Simulation summary

Q: What does r2SCAN+rVV10 give for a top Ga atom (originally bonded to 3 F and 2 O) carrying 3 OH (the surface has 3 F fewer) on fluorinated β-Ga2O3(010) with 11.6 F/nm² (A = 1.37 nm² per surface cell) (remark: a state may be metastable; the surface is metastable, as it has a lower form)?
A: The Bader atomic charge of Ga is 2.01 e, the total ligand charge by Bader partitioning is -1.90 e, the outward atomic displacement of Ga is 0.02 angstrom, the shortest Ga-surface bond distance, d_min is 1.85 angstrom and the number of remaining Ga–surface bonds is 2.